Computed values

According to PBEsol ΔSCF on HSE06 geometries, an O atom (bonded to 1 Al at 1.86 Å and 2 Zr at 2.09 to 2.14 Å; 0.3 Å from the defect's centre; 0.1 Å into the amorphous ZrO2 from the interface) at an O vacancy (charge +2; 0.1 Å into the amorphous Al2O3 from the interface) in a stack of non-crystalline ZrO2 layer over a non-crystalline Al2O3 underlayer (remark: atoms' shifts narrowly missed their lab check; one small model of the interface; includes a wider rearrangement of the stack; atoms move off their sites; the defect has rebonded away from its first site) has an O 1s CLS vs. the same atom with the defect absent of 1.39 eV, an O 1s core-level shift in the initial-state approximation, with respect to the same atom in the absence of the defect of 1.02 eV and a final-state contribution to the O 1s core-level shift relative to the same atom without the defect of 0.37 eV. At the PBEsol ΔSCF on HSE06 geometries level, an O atom (bonded to 1 S at 1.53 Å and 1 Ga at 1.92 Å with an angle of 131°; bonded to the added S; 3.4 Å into the amorphous InGaZnO4 from the interface) at an O vacancy with added S (charge +6; 2.8 Å into the amorphous InGaZnO4 from the interface) in a stack of non-crystalline SiO2 layer over a non-crystalline InGaZnO4 underlayer (remark: atoms' shifts narrowly missed their lab check; one small model of the interface; includes a wider rearrangement of the stack; an unsure alignment; atoms move off their sites; the passivant doesn't stay bonded at the defect) shows an O 1s CLS vs. the same atom with the defect absent of 2.17 eV, an O 1s core-level shift in the initial-state approximation, with respect to the same atom in the absence of the defect of 1.74 eV and a final-state contribution to the O 1s core-level shift relative to the same atom without the defect of 0.43 eV. At the HSE06 ΔSCF level, an O atom (bonded to 2 Si at 1.62 to 1.63 Å with an angle of 151°; 2.3 Å from the defect's centre; 0.3 Å into the amorphous Si4O5N2 from the interface) at interstitial H (charge +1; 1.3 Å into the Si from the interface) in a stack of Si4O5N2 on Si(001) (remark: atoms' shifts narrowly missed their lab check; one small model of the interface) shows an O 1s BE shift (reference: mean peak position inside the amorphous Si4O5N2, defect absent) of -0.07 eV. According to HSE06 ΔSCF on r2SCAN geometries, B_Si–K_i in α-quartz silicon dioxide in P3221 (charge 0, atom: O with 1 B at 1.50 Å, 1 Si at 1.60 Å and 1 K at 2.47 Å, 1.5 Å from the defect) (remark: such values missed their lab check) has a ΔE_B(O 1s) relative to the perfect crystal of -1.08 eV. According to HSE06 ΔSCF on r2SCAN geometries, Si_La–Sr_La in hexagonal lanthanum(III) oxide in P-3m1 (charge 0, atom: O with 1 Si at 1.65 Å, 2 La at 2.62 to 2.63 Å and 1 Sr at 2.90 Å, 1.6 Å from the defect) (remark: such values missed their lab check) has an O 1s core-level shift relative to the same site in the perfect crystal of 1.01 eV and an O 1s XPS chemical shift vs. the mean of all oxygen sites in the defect-free crystal of 1.14 eV. At the r2SCAN ΔSCF level, an O atom (neighbours In at 2.09 Å (which has 5 O), In at 2.22 Å (6 O), In at 2.24 Å (6 O), In at 2.25 Å (6 O)) in In-Ga-Zn oxide (amorphous, 10:1:1 metal atomic ratio) (sample 5, generated by quenching, no defect introduced) (remark: not checked against measurements; a learned potential made the glass) shows an E_B(O 1s) − ⟨E_B(O 1s, defect-free film)⟩ of 0.13 eV. According to LAK ΔSCF on r2SCAN geometries, an O atom (neighbours Ga at 1.82 Å (which has 4 O), Zn at 1.90 Å (4 O), In at 2.21 Å (6 O), In at 2.63 Å (6 O)) in In-Ga-Zn oxide (amorphous, 2:1:3 metal atomic ratio) (sample 3, generated by quenching, no defect introduced) (remark: not checked against measurements; a learned potential made the glass) has an E_B(O 1s) − ⟨E_B(O 1s, defect-free film)⟩ of 0.26 eV. According to HSE06 ΔSCF, an O atom (bonded to 1 C at 1.47 Å and 1 Si at 1.65 Å with an angle of 111°; 2.1 Å from the defect's centre; 0.5 Å into the amorphous SiO2 from the interface) at an O vacancy (charge +2; 0.6 Å into the amorphous SiO2 from the interface) in a stack of heterostructure of SiO2 on 4H-SiC with (11-20) substrate orientation (remark: atoms' shifts narrowly missed their lab check; one small model of the interface) has an O 1s CLS vs. the same atom with the defect absent of 2.01 eV. At the PBEsol ΔSCF on HSE06+D3(BJ) geometries level, an O atom (bonded to 4 Hf at 2.12 to 2.26 Å; 2.4 Å from the defect's centre; 6.5 Å into the amorphous HfO2 from the interface) at an O vacancy (charge 0; 4.2 Å into the amorphous HfO2 from the interface) in a stack of amorphous HfO2 on monolayer WSe2 (remark: atoms' shifts narrowly missed their lab check; one small model of the interface) shows an O 1s CLS vs. the same atom with the defect absent of 0.24 eV, an O 1s core-level shift in the initial-state approximation, with respect to the same atom in the absence of the defect of 0.32 eV and a final-state contribution to the O 1s core-level shift relative to the same atom without the defect of -0.08 eV. According to r2SCAN ΔSCF, La_Hf–P_Si in hafnon (hafnium orthosilicate) (charge 0, atom: O with 1 P at 1.53 Å, 1 Hf at 2.24 Å and 1 La at 2.51 Å, 1.5 Å from the defect) (remark: such values missed their lab check) has a ΔE_B(O 1s) relative to the perfect crystal of 0.87 eV, an initial-state O 1s binding-energy shift with respect to the pristine crystal of 0.67 eV and a final-state contribution to the O 1s core-level shift relative to the perfect crystal of 0.20 eV. According to LAK ΔSCF on r2SCAN geometries, an O atom (of a hydroxyl; neighbours Zn at 1.97 Å (which has 4 O), Zn at 2.08 Å (5 O), Zn at 2.21 Å (5 O); H at 0.976 Å; 0.98 Å from the defect) at interstitial H (charge +1; as a hydroxyl; nearest metals Zn at 2.4 Å, Zn at 2.5 Å, Zn at 2.5 Å, Zn at 2.7 Å and In at 3.2 Å) in In-Ga-Zn oxide (amorphous, 1:1:4 metal atomic ratio) (remark: a learned potential made the glass; without the cell's charged background, about 0.2 eV higher per unit of positive charge) has an E_B(O 1s) − ⟨E_B(O 1s, defect-free film)⟩ of 1.82 eV. According to r2SCAN ΔSCF, a hydroxyl's O at interstitial H (charge +1) in amorphous Ga-Zn mixed oxide with a molar Ga-to-Zn ratio of 1:2 (remark: a learned potential made the glass; without the cell's charged background, about 0.2 eV higher per unit of positive charge; most sites include a lasting rearrangement of the glass) has an O 1s BE shift vs. the defect-free film's O mean (average of 27 sites) of 1.33 eV, a ΔBE(O 1s) relative to the O mean in the defect-free film (min of 27 sites) of 0.57 eV, a maximum ΔE_B(O 1s) over 27 sites, referenced to the mean for O in the defect-free film of 2.35 eV, a mean core-level binding-energy shift ΔE_B of O 1s (7 sites bonded to 1 Ga and 1 Zn, zero at the O average of the defect-free film) of 1.20 eV, a mean core-level binding-energy shift ΔE_B of O 1s (6 sites bonded to 1 Ga and 2 Zn, zero at the O average of the defect-free film) of 1.56 eV and a mean O 1s binding energy of the 3 sites bound to 2 Zn minus that of all O atoms in the defect-free film of 0.66 eV.